DFT results

rigid-ion Morse (force field) gives the calcium zinc oxide Ca$_2$ZnO$_3$ [#71] a wavenumber of the lowest-lying optical phonon at the Brillouin zone centre (negative if imaginary) of -146.5 1/cm.
WC predicts that the silver chromium telluride AgCrTe$_2$ [#166] has a density of states N(E) averaged over approximately E$_F$ ± 0.2 eV of 0.157 states/eV per atom, a mean Fermi velocity ⟨v$_F$⟩ of 3.287 10⁵ m/s, a near-E$_F$ spin polarization of 78.18 % and a maximum site-projected spin moment of 3.113 μ_B.
LDA predicts that a phosphorus-on-sulfur substitution (P$_{\mathrm{S}}$) (site 1 of 2) in Sc$_4$SiS$_3$ [#139] (sublattice concentration 1/12) (remark: doubtful: it includes the strain energy of another functional's geometry) has a substitution energy E$_{sub}$ of 1.2 eV.
MACE-MPA-0 (machine-learned potential) predicts that K$_3$MoO$_3$F$_3$ [#146] has an elastic constant C$_{44}$ of 14.61 GPa and a Poisson's ratio ν$_H$ in the Hill approximation of 0.262.
HSE06 predicts that the (10$\bar{1}$0) surface plane of Mg-Au-Cu-Al compound MgAu$_4$CuAl$_2$ [#166] (5.1 Å thick film) (remark: doubtful: it includes the strain energy of another functional's geometry) has an E$_{surf}$ of 0.8 J/m².
HSE06 predicts that the (11$\bar{2}$0) surface plane of Co-Cu-Sn compound CoCuSn$_2$ [#187] (8.0 Å thick film) has a density of states N(E) averaged over approximately E$_F$ ± 0.2 eV of 0.373 states/eV per atom, a near-E$_F$ spin polarization of 18.06 % and a maximum site-projected spin moment of 1.931 μ_B.
HSE06 gives a chlorine-on-oxygen substitution (Cl$_{\mathrm{O}}$) (next to 1 Pd) in strontium palladium oxide Sr$_2$PdO$_4$ [#55] (sublattice concentration 1/16) (remark: doubtful: a hybrid seldom loses a moment, so this one has probably kept a false state from its start) a calculated largest eigenvalue gap in the neighborhood of the Fermi level of 1.500 eV, a calculated occupied-unoccupied gap of 0.000 eV, a total magnetization of the cell of 0.000 μ_B and a maximum site-projected spin moment of 0.000 μ_B.
LDA gives neutral antisite iodine on the copper sublattice (I$_{\mathrm{Cu}}$) in copper iodide CuI$_3$ [#2] (supercell of 32 atoms) a density of states N(E) averaged over approximately E$_F$ ± 0.4 eV of 0.577 states/eV per atom.
r2SCAN gives ScGa2InO6 [C2/c] an average electron effective mass of 0.33 mₑ.
PBEsol predicts that a beryllium-on-platinum substitution (Be$_{\mathrm{Pt}}$) in Cu3Au-type Pt$_3$Sn (8.33% Be doping) has a cell parameter a of 3.986 Å, an average of the 12 shortest interatomic distances from the doping site of 2.765 Å and a volumetric strain based on volume per atom of -1.537 %.
HSE06 predicts that the (10$\bar{1}$0) surface plane of Sc-Rh-Ga compound ScRh$_4$Ga$_3$ [#166] (3.7 Å thick film) (remark: doubtful) has a density of states N(E) averaged over approximately E$_F$ ± 0.2 eV of 0.441 states/eV per atom.
r²SCAN-L gives the (001) surface plane of potassium zirconium fluoride KZrF$_5$ [#71] (9.1 Å thick film) a calculated min. direct gap of 6.199 eV.
PBEsol gives the (10$\bar{1}$1) surface plane of copper tin phosphide Cu$_2$SnP$_2$ [#164] (8.8 Å thick film) a density of states N(E) averaged over approximately E$_F$ ± 0.2 eV of 0.439 states/eV per atom.
HSEsol predicts that Hf5ZrC2P2 [Amm2] has a density of states N(E) averaged over approximately E$_F$ ± 0.4 eV of 0.294 states/eV per atom.
DD-RSH-CAM predicts that a sulfur-on-oxygen substitution (S$_{\mathrm{O}}$) (next to 1 Ge and 2 Zr) in Zr$_2$TiGeO$_8$ [#65] (sublattice concentration 1/32) has a calculated largest eigenvalue gap in the neighborhood of the Fermi level of 3.216 eV and a calculated occupied-unoccupied gap of 3.216 eV.
r2SCAN predicts that the (110) surface of Ti3Ir [Fm-3m] (11.0 Å film) has an E$_{vac}$ − E$_F$ of 4.3 eV.
PET-MAD-S 1.6 (machine-learned potential) predicts that Ga2Al4P3Sb3 [P-4m2] has a B$_0$ of 62 GPa.
PBEsol predicts that the (11-20) surface of Ru2CoAg [P3m1] (4.0 Å film) has an average nearest-neighbor distance of 2.439 Å, a vertical distance between the film's topmost and bottommost nuclei of 2.924 Å and a smallest interatomic separation of 2.180 Å.
r2SCAN gives a neutral missing manganese atom (v$_{\mathrm{Mn}}$) in Heusler Co$_2$MnGa [#225] (32-atom supercell, elemental reference states) (remark: doubtful: it includes the strain energy of another functional's geometry) a formation energy of 2.9 eV.
HSE06 predicts that a silicon-on-aluminum substitution (Si$_{\mathrm{Al}}$) in purple plague (AuAl$_2$) [#225] (sublattice concentration 1/16) has a density of states N(E) averaged over approximately E$_F$ ± 0.4 eV of 0.233 states/eV per atom.
r2SCAN predicts that the (001) surface of Cu4ZrS4 [I-42m] (16.0 Å film) has a calculated bandgap energy of 1.5 eV.
PBEsol gives Al$_5$B$_2$N$_7$ [#160] a formation enthalpy of -1.2 eV/atom.
r²SCAN+SOC predicts that the (100) surface of Ti2TaAl9 [C2/m] (20.5 Å film) (remark: doubtful: it includes the strain energy of another functional's geometry) has an E$_{surf}$ of 1.7 J/m².
PBEsol predicts that the V-Pt-Au compound V$_2$Pt$_9$Au [#123] has a density of states N(E) averaged over approximately E$_F$ ± 0.4 eV of 0.996 states/eV per atom, a near-E$_F$ spin polarization of 23.89 % and a maximum site-projected spin moment of 0.527 μ_B.